ZrTiC [R3m] was studied in PBEsol, where its formation energy equals -0.67 eV per atom.
ScAuAl [P63mc] was studied in PET-OMat-S (machine-learned potential), where its G_Hill equals 45.37 GPa, its VRH-averaged elastic modulus E equals 116.9 GPa, its elastic constant C11 equals 205.7 GPa, its elastic constant C12 equals 82.10 GPa, its elastic constant C13 equals 65.14 GPa and its elastic constant C33 equals 85.92 GPa.